Computed values

compound	space group	case	method	remark	result
BiGa₁₅Se₃₂Te₈	I-4	(101) surface	DFT (r2SCAN)	-	specific surface energy 0.3 J m-2
dibarium magnesium disilicate	C2/c	-	DFT (r2SCAN)	-	shear modulus G 37 GPa; elastic modulus 96 GPa
Eu₃Ge₅	Cmcm	(111) surface	DFT (r2SCAN)	-	r²SCAN adsorption energy E_ads of molecularly adsorbed NH₃ -0.76 eV
Ir₂O₇Sr₃	P2/c	-	r2SCAN+rVV10	-	net magnetization 0.0 μB per atom
RuY₃	Pnma	-	DFT (r2SCAN)	-	bulk modulus B0 62 GPa
NdPt2Zn9	I41/amd	-	DFT (r2SCAN)	-	average volume per atom 16 Å^3/atom
Ag₂HgS₂Se₂Sn	Pc	-	a search for surface states (r2SCAN)	a narrow gap among heavy atoms, without spin-orbit coupling	computed combined extension of occupied and unoccupied surface states into the gap 0.00 eV; computed in-gap extent of occupied surface states above the bulk VBM 0.00 eV; computed extension of empty surface states into the gap from the conduction band edge 0.00 eV
Hf15RuO32	P1	-	DFT (r2SCAN)	-	E_form -3.6 eV per atom
AgMg2InTe4	I-42m	(102) surface	RPBE	-	H adsorption energy (RPBE) 0.89 eV
CdMg₂S₅Zn₂	I-4m2	-	DFT (r2SCAN)	-	average volume per atom 22 Å^3/atom
GeSe₂Y₃	Immm	(105) surface	r2SCAN+rVV10	-	specific surface energy 0.9 J m-2
HoNi₅Zn₇	Imm2	-	DFT (r2SCAN)	4f moments left out	net magnetization 0.0 μB per atom
Y5GeTe4	I4/m	-	r2SCAN+rVV10	-	net magnetization 0.0 μB per atom
Nb3B2	P4/mbm	(201) surface	DFT (r2SCAN)	on (201), O next to Nb, H to B and Nb	H₂O dissociated-state energy with the fragments next to each other (r2SCAN meta-GGA) -2.70 eV
GaTiV₂	Cmcm	(010) surface	DFT-PBEsol	-	specific surface energy 1.6 J m-2
calcium-ferrite-type CaGa₂O₄	Pnma	Ag substituting for Ca	the study of a defect (r2SCAN, against HSE06's band edges)	-	defect formation enthalpy at mid-gap EF under the growth conditions most favourable to the defect 0.86 eV
In₃Rh₄Sc	I4/mmm	(114) surface	DFT (r2SCAN)	-	E_vac − EF 4.5 eV
NbRuSb half-Heusler	-	(110) surface	the study of adsorption in HSE06 (starting from r2SCAN+rVV10's structures)	at this coverage	DFT-HSE06 adsorption energy of atomic hydrogen -0.79 eV
Br₆HfMn	R3	-	r2SCAN+rVV10	-	shear modulus G 10 GPa; elastic modulus 24 GPa
HfZr2Si2	P4/mbm	-	DFT (r2SCAN)	-	E_form -0.9 eV per atom
Pd₅Te₇	C2/m	(201) surface	DFT (r2SCAN)	-	specific surface energy 0.3 J m-2
O₄SnV	P-1	-	r2SCAN+U	-	ρ 5.98 g/cc; decomposition energy (negative if stable) 43 meV atom⁻¹
BGdN₂	R-3c	-	r2SCAN+rVV10, without spin-orbit coupling, averaged at 300 K, over all directions	-	mean hole effective mass mh* 1.77 m₀
Mg₂O₆SbSc	R3	(10-17) surface	DFT (r2SCAN)	may be polar	specific surface energy 1.8 J m-2
HfSi₂₄Ta₁₁	C2	(110) surface	DFT (r2SCAN)	-	specific surface energy 2.1 J m-2
ordered Nb₃Ga₀.₂₅Al₀.₇₅	Pmmm	-	DFT (r2SCAN)	-	ρ 7.57 g/cc; decomposition energy (negative if stable) 37 meV atom⁻¹; atomisation energy per atom 5.90 eV per atom; total DOS at the Fermi energy 1.44 per eV per atom
BiIn₂Sb	I-42d	-	r2SCAN+rVV10	-	degree of elongation of the equilibrium particle shape 1.01; equilibrium crystal shape (ECS) flatness 1; weighted surface energy of the Wulff shape 0.50 J m-2; formation energy of a 5-nanometer particle 0.026 eV per atom; Wulff crystal sphericity 0.94
Lu₂MgTe₄	P2/m	-	r2SCAN+rVV10	-	ρ 6.87 g/cc; decomposition energy (negative if stable) 38 meV atom⁻¹; atomisation energy per atom 4.36 eV per atom
rock-salt ZrC	Fm-3m	(100) surface	RPBE	-	N adsorption energy (RPBE) -0.15 eV
Si2BP	I-42d	(211) surface	DFT (r2SCAN)	may be polar	specific surface energy 1.8 J m-2
lead diselenide	I4/mcm	-	DFT (r2SCAN)	-	E_form -0.4 eV per atom
CSnZr₃	Cmcm	-	r2SCAN+rVV10	-	E_form -0.8 eV per atom